Calculated properties

formula	system	theory	remark	¹⁷O NMR quadrupolar coupling parameter C_Q [MHz]
InGaZnO₄ quenched into the amorphous state at 3 K ps⁻¹	O atom (bonded to 3 In and 1 Zn; 3.69 Å from the defect) at interstitial H (charge -1; as H on metal; nearest metals Zn at 1.8 Å, In at 2.0 Å, Zn at 2.1 Å, Ga at 3.1 Å and Ga at 3.4 Å)	LAK on r²SCAN geometries	such values missed their lab check; a learned potential made the glass; usually not the lowest form at this charge; includes a lasting rearrangement of the glass	2.34